Calculated properties

At the DFT-PBEsol level, Na3Ba2CaSb2Bi (Amm2) shows a calculated energy gap of 0.81 eV.

At the v2-sregTM level, intermetallic ZrPd14Bi (P4/mmm) shows a DOS near E_F (about ±0.4 eV) of 1.001 states/eV per atom.

According to mBJ, Bi6O8ICl (I4/mmm) (remark: doubtful: the result may owe much to the strain of another method's geometry) has a directional harmonic mean hole mass ⟨1/m_h*⟩⁻¹ of 2.540 mₑ.

According to DFT-r2SCAN, a K2MnCl4Br2(101) slab (I4/mmm) (22.6-Å-thick slab) has a valence band maximum below the vacuum level of 6.67 eV.

At the DFT-HSE06 level, Cd substituting for Mg (site 2 of 2) in Mg4ScSe5 (I4/mmm) (1 in 20) shows a DOS near E_F (about ±0.4 eV) of 0.184 states/eV per atom.

According to DFT-HSE06, an intermetallic Ag3GaAl2(010) slab (Pmmn) (17.5-Å-thick slab) has a work function of 4.00 eV.

At the ωB97X level, Hf substituting for Zr in K2SnZrSe4 (P2/m) (1 in 4) (remark: doubtful) shows a calculated largest spacing between adjacent energy levels near the Fermi level of 4.766 eV and a calculated energy separation between the highest filled and lowest empty states of 4.766 eV.

At the DFT-r2SCAN level, lithium iron(III) oxide (LiFeO2) (Cmcm) shows a magnetization M of 1.25 μ_B/atom.